Computed values

- trigonal CrSeI [P3m1]: a learned potential, which relaxed it where DFT didn't volume from machine-learning force field relaxation without DFT refinement 25.02 Å3/atom, energy of formation from structural optimisation using only a machine-learning force field -0.598 eV atom⁻¹, MLIP hull distance at the MLIP-optimized geometry 47 meV atom⁻¹
- trigonal CsRbTeF₆ [P3]: r2SCAN0 calculated minimum vertical gap between the valence and conduction bands 7.60 eV, calculated fundamental gap including spin–orbit effects 7.26 eV, crystal density 4.57 g/cc, energy above the convex hull of competing phases 14 meV atom⁻¹
- trigonal Ba₂Sr₂Os₂O₉ [P321]: r2SCAN meta-GGA crystal density 7.42 g/cc, energy above the convex hull of competing phases 5 meV atom⁻¹, E_coh 5.62 eV atom⁻¹
- triclinic K₂Cr₃F₉ [P1]: r2SCAN+U calculated bandgap 0.18 eV
- orthorhombic Cs₂CaTa₂O₇ [Imm2]: r2SCAN meta-GGA modulus of rigidity 38 GPa, Young modulus 94 GPa
- hexagonal gallium iodate (Ga(IO₃)₃) [P6₃]: r2SCAN+rVV10 crystal density 5.49 g/cc, energy above the convex hull of competing phases 38 meV atom⁻¹, E_coh 3.19 eV atom⁻¹
- monoclinic TmMg₃ [C2/m]: DFT (PBE) (remark: 4f levels left out) calculated bandgap 0.00 eV
- tetragonal MnCuP [P4₂22]: HSE06 hybrid DFT calculated bandgap 1.17 eV
- HgAl2Te4 [Cmce]: r2SCAN+rVV10 calculated minimum vertical gap between the valence and conduction bands 1.80 eV
- KBePdF5 [C2/c]: r2SCAN meta-GGA net magnetization 0.00 μB per atom
- monoclinic Na₂Cu₂TeO₆ [C2/m]: r2SCAN meta-GGA crystal density 4.88 g/cc, E_coh 3.94 eV atom⁻¹
- tetragonal Sr₂EuSnS₄ [P4/mmm]: HSE06 hybrid DFT calculated minimum vertical gap between the valence and conduction bands 0.93 eV
- Ba2Al2O5 [C2/m]: r2SCAN meta-GGA formation energy -3.10 eV atom⁻¹
- K2Ba(OH)2S·6H2O [P4mm]: r2SCAN+rVV10 cell volume per atom 9.8 Å3/atom
- LiCu2SnS4 [I-42m]: r2SCAN meta-GGA calculated bandgap 0.00 eV
- rhombohedral Li₇Fe₆O₁₃ [R3̄]: r2SCAN+U cell volume per atom 8.9 Å3/atom